Computed values

ZnSiP (C2/m)
functional: r²SCAN+SOC
remark: The undoped crystal's own electrons and holes change the coefficient by 10 μV/K or more up to 10¹⁹ per cm³ at 300 K, up to 10²⁰ at 600 K and up to 10²⁰ at 900 K, and the second set's often at heavier doping and lower temperature too. Those values, of which some even have their sign reversed, hang on the overlap, and on giving electrons and holes the same relaxation time. r2SCAN can close a real gap. HSE06 gives these bands a gap of 0.37 eV
S (undoped, highest-σ direction, 300 K): 0 μV K⁻¹

S<sub>3</sub>Sc<sub>2</sub> (C2/c, No. 15)
functional: r²SCAN+SOC
Seebeck coefficient α at 600 K without doping: -316 μV K⁻¹

C<sub>12</sub>H<sub>10</sub>Br<sub>4</sub>Hg<sub>2</sub>N<sub>4</sub> (P-1, No. 2)
functional: r²SCAN+SOC
remark: The holes are so heavy that they may hop rather than move in bands, which the calculation assumes
Seebeck coefficient α at 900 K without doping: -4 μV K⁻¹

AgAsS (Pnma, No. 62)
functional: r²SCAN+SOC
remark: The undoped crystal's own electrons and holes change the coefficient by 10 μV/K or more up to 10¹⁸ per cm³ at 300 K, up to 10¹⁹ at 600 K and up to 10²⁰ at 900 K, and the second set's often at heavier doping and lower temperature too. Those values, of which some even have their sign reversed, hang on the gap, and on giving electrons and holes the same relaxation time. r2SCAN usually makes a gap too narrow. HSE06 gives these bands a gap of 0.60 eV
intrinsic c-axis thermopower at 300 K: 4 μV K⁻¹